Nb4Co4Si7 (I4/mmm)
functional: r²SCAN
total magnetic moment per atom: 0.00 μB/atom

YSc(BO3)2 (R-3)
functional: r²SCAN
total magnetic moment per atom: 0.00 μB/atom

Sm2Rh3Ga9 (Cmcm)
functional: r²SCAN
remark: 4f moments left out
total magnetic moment per atom: 0.00 μB/atom

tetragonal MgInAlTe4 (I-4)
functional: r²SCAN
total magnetic moment per atom: 0.00 μB/atom

tetragonal YNi4P2 (P4_2/mnm)
functional: PBEsol
total magnetic moment per atom: 0.00 μB/atom

SrTm2O4 (Pnma)
functional: r²SCAN
remark: 4f moments left out
total magnetic moment per atom: 0.00 μB/atom

La2Pd2In (P4/mbm)
functional: r²SCAN
total magnetic moment per atom: 0.00 μB/atom

orthorhombic YSc2O4 (Cmcm)
functional: r²SCAN
total magnetic moment per atom: 0.00 μB/atom

Zr2NbC (C2/m)
functional: r²SCAN
total magnetic moment per atom: 0.00 μB/atom

orthorhombic CdZn4Te4S (Imm2)
functional: r2SCAN+rVV10
total magnetic moment per atom: 0.00 μB/atom

BaLa3Se4 (P63/mmc)
functional: r2SCAN+rVV10
total magnetic moment per atom: 0.00 μB/atom

orthorhombic Al2VO5 (Cmcm)
functional: HSE06
remark: the magnetic order is undecided
total magnetic moment per atom: 0.12 μB/atom

AgCuSe3 (C2/c)
functional: r²SCAN
total magnetic moment per atom: 0.00 μB/atom

triclinic Ag5Cr2F12 (P-1)
functional: r²SCAN
total magnetic moment per atom: 0.26 μB/atom

Rb4ZrTe4 (P42/nmc)
functional: HSE06
total magnetic moment per atom: 0.00 μB/atom

monoclinic Pr2Rh2Ge (C2/c)
functional: r²SCAN
remark: 4f moments left out
total magnetic moment per atom: 0.00 μB/atom